DFT results

Si(100)-(2×1), with one Br on each dimer atom, one impact of a neutral 25 eV Cl atom, incident along the normal, aimed at a point 0.1 Å from the highest Si atom, on a line that passes 0.77 Å from Br 2.1 Å above the top and 0.10 Å from Si at the top, slab at 0 K / RPBE on r2SCAN geometries (remark: not checked against measurements; one trajectory, not a mean) / post-impact energy of the relaxed slab and all species leaving it, kinetic energy excluded, with respect to the original slab and the isolated projectile 3.85 eV